{"compound": "methylated amorphous SiO2 (a model of SiOCH), with 2.8 Si-CH3 and 1.4 OH per nm²", "system": "reaction O-H* + EtI → O-C2H5* + HI (EtI = iodoethane), 1.45 nm² cell, gas at 10 Pa", "method": "transition-state theory on HSE06-D3(BJ)//r2SCAN+rVV10", "remark": "not checked against measurements; one patch of a glass that a learned potential made; the slab may have a lower form", "E_a for desorption of the gaseous product (Arrhenius, 250 °C) [eV]": 0.27, "common logarithm of k_des in s⁻¹ for the volatile product at 250 °C": 12.6}
{"compound": "NH2/NH-terminated amorphous Si3N4 (4.3 NH2/nm², 4.3 NH/nm²)", "system": "reaction N-H* + AlMe3 → N-AlMe2* + CH4 (AlMe3 = trimethylaluminium), 10 Pa gas pressure, 1.16 nm² cell", "method": "transition-state theory on HSE06-D3(BJ)//r2SCAN+rVV10", "remark": "not checked against measurements; its edge-sharing tetrahedra may be unusually reactive; one patch of a glass that a learned potential made; the slab has a lower form", "E_a for desorption of the gaseous product (Arrhenius, 250 °C) [eV]": 0.10, "common logarithm of k_des in s⁻¹ for the volatile product at 250 °C": 12.6}